Computed values

Crystal	Symmetry	Case	Functional	Density of states within about 0.4 eV of the Fermi energy [states/eV per atom]
trigonal ZrSnS$_{2}$Te$_{2}$	P3m1	-	HSE12s	0.240
Ag4CuIn	P3m1	neutral In vacancy, 24-atom cell	r2SCAN+SOC	0.300